Computed values

formula  symmetry  functional  shear modulus of elasticity [GPa]  Young's modulus [GPa]
Fe3Pt4Cu  P4/mmm, no. 123  r²SCAN  86  229